DFT results

## HfPtGa [#187]
PET-OMAD-S (machine-learned potential) results
frequency of the lowest Γ-point optical mode (negative values denote imaginary frequencies): 84.87 1/cm

## Sc3BiSeTe5 [Cm], -1% biaxial strain in the (100) plane
rVV10 results
frequency of the lowest Γ-point optical mode (negative values denote imaginary frequencies): 42.75 1/cm

## FrRbTiCl6 [#216]
r2SCAN+D3(BJ)-ATM results
frequency of the lowest Γ-point optical mode (negative values denote imaginary frequencies): 49.20 1/cm
orientationally averaged electronic relative permittivity ε_r,∞: 3.122
directionally averaged long-wavelength refractive index: 1.767
double refraction (n_e − n_o): 0.000

## calcium hexafluoroplumbate [#225], at 2 GPa
DFT-r2SCAN results
frequency of the lowest Γ-point optical mode (negative values denote imaginary frequencies): -61.70 1/cm
orientationally averaged electronic relative permittivity ε_r,∞: 1.985
directionally averaged long-wavelength refractive index: 1.409
double refraction (n_e − n_o): 0.000

## SrPb2Se3 [#164]
DFT-r2SCAN results
frequency of the lowest Γ-point optical mode (negative values denote imaginary frequencies): 41.83 1/cm
direction-averaged lattice contribution to the thermal conductivity at room temperature: 1.007 W/m-K
lattice contribution to the thermal conductivity normal to the c axis at room temperature: 1.019 W/m-K
lattice contribution to the c-axis thermal conductivity at room temperature: 0.982 W/m-K
directionally averaged lattice thermal conductivity at room temperature without isotope scattering: 1.009 W/m-K

## MgFePt2 [#123], +1% biaxial strain in the (001) plane
EAM (force field) results
remark: doubtful: it relaxed to a cell whose proportions differ from the given one's by over 8%
frequency of the lowest Γ-point optical mode (negative values denote imaginary frequencies): 70.64 1/cm

## RhNi3 [#139]
DFT-PBEsol results
frequency of the lowest Γ-point optical mode (negative values denote imaginary frequencies): 188.3 1/cm

## PdIn [#221], +1.6% uniaxial strain along [110]
DFT-HSE06 results
frequency of the lowest Γ-point optical mode (negative values denote imaginary frequencies): 130.5 1/cm

## Ir5Ni [#123], +2% biaxial strain in the (110) plane, other dimensions held
DFT-HSE06 results
frequency of the lowest Γ-point optical mode (negative values denote imaginary frequencies): 69.50 1/cm

## Sr2ScAuO6 [#225], on the lattice of Ba2ScAuO6
DFT-r2SCAN results
frequency of the lowest Γ-point optical mode (negative values denote imaginary frequencies): -132.2 1/cm
orientationally averaged electronic relative permittivity ε_r,∞: 5.561
directionally averaged long-wavelength refractive index: 2.358
double refraction (n_e − n_o): 0.000

## GaGeP [#156]
PET-MAD-S 1.6 (machine-learned potential) results
frequency of the lowest Γ-point optical mode (negative values denote imaginary frequencies): 62.33 1/cm

## MnO2 [Pnnm], at 4.5 GPa
DFT-HSE06 results
remark: doubtful
frequency of the lowest Γ-point optical mode (negative values denote imaginary frequencies): 103.6 1/cm

## AuInTe4 [#12], -3% biaxial strain in the (001) plane
PET-OMat-S (machine-learned potential) results
frequency of the lowest Γ-point optical mode (negative values denote imaginary frequencies): 10.47 1/cm

## Cu2PbSe2Te [Imm2]
PET-MAD-S 1.6 (machine-learned potential) results
frequency of the lowest Γ-point optical mode (negative values denote imaginary frequencies): 37.35 1/cm

## antifluorite dimagnesium carbide, +0.75% biaxial strain in the (110) plane
DFT-PBEsol results
frequency of the lowest Γ-point optical mode (negative values denote imaginary frequencies): 365.4 1/cm
orientationally averaged electronic relative permittivity ε_r,∞: 8.917
directionally averaged long-wavelength refractive index: 2.986

## Sn4HfS4Se6 [P3m1]
r2SCAN+D3(BJ) results
frequency of the lowest Γ-point optical mode (negative values denote imaginary frequencies): 12.75 1/cm

## chalcopyrite ZnSnAs2 [I-42d]
DFT-r2SCAN results
frequency of the lowest Γ-point optical mode (negative values denote imaginary frequencies): 65.92 1/cm
direction-averaged lattice contribution to the thermal conductivity at room temperature: 17.17 W/m-K
lattice contribution to the thermal conductivity normal to the c axis at room temperature: 16.73 W/m-K
lattice contribution to the c-axis thermal conductivity at room temperature: 18.05 W/m-K
directionally averaged lattice thermal conductivity at room temperature without isotope scattering: 17.64 W/m-K
lab value: thermal conductivity = 15 W/(m K) (chalcopyrite, 300 K), thermal conductivity = 7.4 W/(m K) (298 K)

## Mg2Cd5Se2Te5 [#160]
SevenNet-0 (machine-learned potential) results
frequency of the lowest Γ-point optical mode (negative values denote imaginary frequencies): 16.48 1/cm

## Ti2CuPd5 [#139], -3.6% biaxial strain in the (001) plane, other dimensions held
CHGNet 0.3.0 (machine-learned potential) results
frequency of the lowest Γ-point optical mode (negative values denote imaginary frequencies): 51.04 1/cm

## LaGeTaO6 [#163]
r2SCAN+D3(BJ)-ATM results
frequency of the lowest Γ-point optical mode (negative values denote imaginary frequencies): 76.87 1/cm
orientationally averaged electronic relative permittivity ε_r,∞: 4.058
directionally averaged long-wavelength refractive index: 2.014
double refraction (n_e − n_o): -0.122

## orthorhombic gadolinium scandate, -2% uniaxial strain along [001]
DFT-PBEsol results
frequency of the lowest Γ-point optical mode (negative values denote imaginary frequencies): 83.19 1/cm

## hcp gold
HSE12s results
frequency of the lowest Γ-point optical mode (negative values denote imaginary frequencies): 48.92 1/cm

## Cu6AlGe [#187]
DFT-PBEsol results
frequency of the lowest Γ-point optical mode (negative values denote imaginary frequencies): 108.8 1/cm
phonon-limited basal-plane resistivity at room temperature: 6.931 uOhm cm
c-axis ρ_e-ph at room temperature: 5.386 uOhm cm
λ_ep: 0.288
mean free path of electrons at room temperature: 14.07 nm

## GaBP2 [#156]
DFT-r2SCAN results
frequency of the lowest Γ-point optical mode (negative values denote imaginary frequencies): 74.68 1/cm

## RbLi2YCl6 [#148], at 2 GPa
DFT-r2SCAN results
frequency of the lowest Γ-point optical mode (negative values denote imaginary frequencies): 54.00 1/cm
orientationally averaged electronic relative permittivity ε_r,∞: 2.548
directionally averaged long-wavelength refractive index: 1.596
double refraction (n_e − n_o): -0.081

## PbGe2SeTe2 [#156]
rVV10 results
frequency of the lowest Γ-point optical mode (negative values denote imaginary frequencies): 41.19 1/cm

## Mg2PbO4 [#227]
DFT-HSE06 results
frequency of the lowest Γ-point optical mode (negative values denote imaginary frequencies): 109.3 1/cm

## Ba2LaAsO6 [#12]
r2SCAN+D3(BJ)-ATM results
frequency of the lowest Γ-point optical mode (negative values denote imaginary frequencies): 66.42 1/cm
orientationally averaged electronic relative permittivity ε_r,∞: 4.194
directionally averaged long-wavelength refractive index: 2.048

## ScRhAu2 [#123]
DFT (LDA) results
frequency of the lowest Γ-point optical mode (negative values denote imaginary frequencies): 101.7 1/cm

## InGaAl2N4 [#121], -1.2% biaxial strain in the (001) plane
DFT-PBEsol results
frequency of the lowest Γ-point optical mode (negative values denote imaginary frequencies): 173.9 1/cm

## CaGd2InS [#123]
SevenNet-0 (machine-learned potential) results
remark: not the ground state
frequency of the lowest Γ-point optical mode (negative values denote imaginary frequencies): 42.31 1/cm

## Sn4SiGe3 [Pmm2], +6.75% shear strain between [001] and [100]
PET-MAD-S 1.6 (machine-learned potential) results
frequency of the lowest Γ-point optical mode (negative values denote imaginary frequencies): 39.51 1/cm